Calculated properties

Crystal; Space group; Theory; Remark; Formation energy [eV/atom]; experiment
ScAlO3; Cm; DFT (LDA); doubtful: it includes the strain energy of another functional's geometry; -3.51; -
tantalum(V) oxide (Ta2O5); Pbam; DFT (r2SCAN); -; -3.00; Ta2O5 (phase not stated): formation enthalpy = -2090 kJ/mol, or -3.09 eV/atom (298 K)
Sr2PbTiO6; I4/m; rSCAN; doubtful: it includes the strain energy of another functional's geometry; -2.70; -
Sc2BN3; P-3m1; DFT-PBEsol; -; -0.93; -
Cs4SeS4; P-43m; DFT (r2SCAN); doubtful: it includes the strain energy of another functional's geometry; -0.85; -
Hg2SnSe2Te; I4/mmm; DFT-PBE; -; -0.29; -
Yb2SO; P4/mmm; DFT (r2SCAN); -; -2.58; -
NaLiPNbS6; R3; DFT-PBEsol; doubtful: it includes the strain energy of another functional's geometry; -0.63; -